DFT results

Q: What does r²SCAN+rVV10 with HSE06 band edges give for CaSe(100) [Fm3̄m] deposited on AlSb(110) [F4̄3m]?
A: The valence band offset ΔEv (positive if lower in the substrate) is -1.19 eV and the conduction band offset ΔEc (positive if lower in the substrate) is 0.105 eV.

Task: estimate the r²SCAN+rVV10 result for In2Se3-oct on BiOI.
Answer: E_bind 11.7 meV/Å^2, interlayer spacing 3.62 Å and interfacial dipole 0.100 eV

Task: estimate the r2SCAN meta-GGA result for a-SiO₂/(Al,Ta)Ox/a-HfO₂ (Al:Ta = 50:50 in the interlayer) (remark: a learned potential made the glass).
Answer: ΔVT 0.101 V, added thickness 2.63 Å and per-cation energy referenced to the corresponding crystalline oxide 0.337 eV

Task: estimate the r²SCAN+rVV10 with HSE06 band edges result for GaN(101̄0) [P6₃mc] deposited on TaBO₄(110) [I4₁/amd].
Answer: valence band offset ΔEv (positive if lower in the substrate) 2.88 eV and conduction band offset ΔEc (positive if lower in the substrate) 0.787 eV